Computed values

Crystal  Space group  Case  Theory  Remark  Result  measured
ThIr<sub>2</sub>Si<sub>2</sub>  I4/mmm  -  phonons alone in r2SCAN, at 300 K  -  r2SCAN electron mean free path at room temperature 10.4 nm  -
KGa<sub>3</sub>  I-4m2  gap: HSE06, wavelength: 1550, thickness: 500  an independent-particle absorption spectrum (r2SCAN, shifted to HSE06's gap)  -  calculated energy of the absorption threshold above the fundamental gap 0.10 eV  -
TlAgHfTe3  P21/m  -  GGA-PBEsol  -  net magnetic moment μ 0.00 μB per atom  -
Ba<sub>2</sub>LaN<sub>2</sub>Cl  Cm  non-spin-polarized  r2SCAN+rVV10  -  calculated direct gap E<sub>g</sub>^dir 1.13 eV  -
SbSCl  Pm  -  r2SCAN+D4  -  net magnetic moment μ 0.00 μB per atom  -
Cs<sub>5</sub>Hg<sub>6</sub>Sn<sub>5</sub>F<sub>29</sub>  P2/m  -  r2SCAN with independent particles and HSE06's gap, where absorption reaches 1 per μm  by direct transitions alone, 0.09 eV above the indirect gap  threshold energy hν for an absorption coefficient of 1 per micron 3.58 eV  -
Hg<sub>2</sub>Nb<sub>2</sub>O<sub>6</sub>Se  Fd-3m  -  r²SCAN  -  net magnetic moment μ 0.00 μB per atom  -
KSCN  Pmn21  -  r²SCAN  without LO-TO splitting  maximum zone-center phonon frequency (no LO-TO splitting) 2087 cm⁻¹  -
Li3Br3(ClO2)2  C2  -  r2SCAN, of the electrons alone  -  birefringence Δn 0.495; n 1.740  -
YPdP  P6<sub>3</sub>/mmc  at: A  PBEsol, harmonic  -  minimum PBEsol ω<sub>opt</sub> at Γ (< 0 if imaginary) 52 cm⁻¹; highest Γ-point phonon frequency without LO-TO splitting (PBEsol) 326 cm⁻¹; lowest cell-doubling zone-boundary phonon frequency from PBEsol (imaginary frequencies given as negative) 57 cm⁻¹; PBEsol minimum phonon frequency ω<sub>min</sub> (negative if imaginary, otherwise set to 0) 0 cm⁻¹; upper edge of the PBEsol phonon spectrum 365 cm⁻¹; average phonon frequency (PBEsol) 172 cm⁻¹  -
ordered YIn<sub>0.5</sub>Al<sub>1.5</sub>  P6<sub>3</sub>/mmc  -  r²SCAN  -  net magnetic moment μ 0.00 μB per atom  -
Zr(CN2)2  C2/m  -  HSE  -  calculated direct gap E<sub>g</sub>^dir 3.09 eV  -
Rh<sub>3</sub>Pt<sub>4</sub>Cu<sub>2</sub>  P-3m1  wavelength: 633, thickness: 10  PBEsol, from the optical spectrum  -  conduction-electron plasma energy 6.19 eV  -
Ga<sub>2</sub>GeI<sub>2</sub>  I-4m2  temperature: 300, bands: hse06, carriers: holes, doping: 19  AMSET (r2SCAN's bands fitted to HSE06's, with spin-orbit coupling)  -  thermoelectric power from AMSET for 10¹⁹ holes/cm³ at room temperature 296 μV K⁻¹  -
Li<sub>5</sub>PtBi<sub>2</sub>  P-4m2  -  r²SCAN  -  mass density 7.45 g/cm³; energy relative to competing phases 53 meV per atom; cohesive energy E<sub>c</sub> 2.81 eV atom⁻¹; density of states at the Fermi level 0.26 per eV per atom  -
FeGa<sub>4</sub>As<sub>4</sub>Se  Cm  -  r2SCAN+rVV10  -  volume per atom 22.5 Å^3/atom  -
ReAlGe  P4/nmm  -  r²SCAN  -  mass density 11.05 g/cm³; energy relative to competing phases 33 meV per atom; cohesive energy E<sub>c</sub> 5.18 eV atom⁻¹  -
RhGa<sub>2</sub>Al  P4<sub>2</sub>/mnm  -  r2SCAN, from the Fermi surface  -  direction-averaged plasma frequency 1.84 eV  -
AlPBr<sub>4</sub>Cl<sub>4</sub>  P-4m2  -  r²SCAN  -  volume per atom 31.7 Å^3/atom  -
BaGeS<sub>3</sub>  P2<sub>1</sub>/c  temperature: 300  Boltzmann equation in PET-MAD, on a structure that the potential relaxed and DFT didn't  -  off-diagonal share of the lattice thermal conductivity at room temperature in an MLIP-based BTE calculation 25 %; 4ph share of the total scattering rate of heat-carrying phonons at room temperature (phonon BTE with an ML potential) 12 %; phonon mean free path at 50% cumulative lattice thermal conductivity at room temperature (BTE, machine-learning potential) 3.5 nm  -
SrPb<sub>3</sub>GeSe<sub>5</sub>  R3m  -  r2SCAN+rVV10  -  net magnetic moment μ 0.00 μB per atom  -
Ti<sub>2</sub>SnC MAX phase  -  -  phonons alone in r2SCAN, at 300 K  -  r2SCAN electron mean free path at room temperature 10.0 nm  -
Cs2LiRhF6  P-3m1  -  r2SCAN+rVV10  -  highest zone-centre vibrational wavenumber excluding the longitudinal-optical (LO) shift 562 cm⁻¹; ν (strongest Raman line) 526 cm⁻¹; absolute Raman efficiency of the dominant line at wavenumbers greater than 50 cm⁻¹ 71.7 10⁻⁹ per cm and steradian; combined scattering efficiency of all Raman peaks above 50 cm⁻¹ (longitudinal optical phonons omitted) 173.3 10⁻⁹ per cm and steradian; area of the strongest Raman peak normalized to the total area above 50 cm⁻¹ (LO phonons omitted) 41 %  -
AlICl<sub>4</sub>  C2  -  rev-vdW-DF2  -  enthalpy of formation -1.15 eV atom⁻¹  -
CdTeO4  P2/c  -  a calculation of effective masses (r2SCAN on HSE06's structure, without spin-orbit coupling)  -  r2SCAN-calculated average m<sub>h</sub>* 2.17 m₀; DOS effective mass of electrons m<sub>de</sub> 0.27 m₀; minimum directional electron effective mass 0.23 m₀; largest principal value of the conduction-band effective mass tensor 0.32 m₀; vertical energy gap from the conduction band edge to the next band up 3.48 eV; hole density-of-states effective mass 2.00 m₀  -
PbLa<sub>2</sub>Se<sub>4</sub>  I-42d  -  r²SCAN  -  r2SCAN-calculated ε<sub>inf</sub> 9.70  -
tetragonal Zn<sub>2</sub>TiO<sub>4</sub>  -  -  HSE  -  calculated direct gap E<sub>g</sub>^dir 4.16 eV  Zn2TiO4 (cubic inverse spinel, Fd-3m): optical gap = 3.56 eV (direct Tauc plot, phase assigned within multiphase powder, diffuse reflectance Tauc plot)
Rh2TaSn  I4/mmm  -  r²SCAN  -  volume per atom 16.1 Å^3/atom  -
ThIrSb  F-43m  -  HSE  -  calculated energy gap 1.14 eV  -
CaPtAs  P6<sub>3</sub>/mmc  -  PBEsol, quasi-harmonic to first order  -  direction-averaged linear CTE at room temperature from PBEsol 11.8 ×10⁻⁶ K⁻¹; mean linear CTE (300–1000 K, PBEsol) 12.2 ×10⁻⁶ K⁻¹; average Grüneisen parameter at room temperature (PBEsol) 1.31  -
Ta<sub>2</sub>O<sub>3</sub>F<sub>4</sub>  P4/m  -  HSE06, of the electrons alone, at long wavelengths  -  birefringence Δn 0.333; n 1.662  -
Mg<sub>4</sub>ReN<sub>5</sub>  I4/m  -  HSE  -  calculated energy gap 0.64 eV  -